MoCl* dissociation to Mo* and Cl* on the Mo(321) surface / rev-vdW-DF2 / stretched Mo-Cl bond length in the TS geometry (bond breaking) 2.88 Å / imaginary frequency of the transition state (magnitude, rigid slab) 97 1/cm / net Bader charge of the adsorbate at the transition state -0.58 e / ZPE correction to Ea,fwd -0.01 eV